Calculated properties

r2SCAN+rVV10 predicts that AlB3N4 (Amm2) (at 2 GPa) (remark: doubtful) has a hole mass (harmonic mean over directions) of 1.329 m_e.

PBE predicts that ZrTaSi2 (Pmmm) has a lattice constant a of 3.741 Å, a lattice constant b of 3.806 Å, a lattice constant c of 4.762 Å, a density of 8.040 g/cm³ and a mean distance to the nearest neighbour of 2.669 Å.